{"formula": "Na3Li2InO4", "sg": "C2", "xc": "GGA-PBEsol", "remark": "doubtful: the cell and its end members may not have kept one structure", "energy of mixing from Li5InO4 and Na5InO4 in the C2/m structure [meV/atom]": 56.99}